Computed values

PBEsol on HSE06 geometries run on h-boron nitride in P6₃/mmc, B on the N site paired with B on the N site, at the measured lattice, charge +1, spin 1/2, about Cs symmetry, nucleus: B with 4 B at 1.56 to 1.81 Å, part of the defect and with the most spin, mean of 2 alike finished: ¹¹B isotropic HFCC = 10.1 MHz, A_dip(¹¹B) (A∥ = A_iso + 2A_dip) = 11.8 MHz, ¹¹B quadrupolar coupling constant C_Q = 4.03 MHz, spin-up minus spin-down electron count in the atom's Voronoi cell = 0.201 electrons